Computed values

clean Pt(111) surface, one impact of a neutral 4 eV Xe atom, angle to normal: 45°, impact parameters: 0.94 Å and 1.90 Å (two top-layer Pt atoms), slab temperature: 0 K; r2SCAN molecular dynamics (remark: the total energy wasn't well conserved; one trajectory, not a mean); maximum Pt recoil energy in the slab 0.35 eV